First-principles data

We ran r2SCAN on an O atom (bonded to 3 Ga; 2.35 Å from the defect) at interstitial H (charge -1; as H on metal; nearest metals Ga at 1.6 Å, Ga at 2.3 Å, Ga at 2.6 Å, Ga at 3.0 Å and Ga at 3.2 Å) in amorphous gallium-zinc oxide (5:1 Ga:Zn) (remark: such values missed their lab check; a learned potential made the glass; usually not the lowest form at this charge) and found that its ¹⁷O NMR quadrupolar coupling parameter C_Q is 5.51 MHz and its electric field gradient asymmetry parameter is 0.31.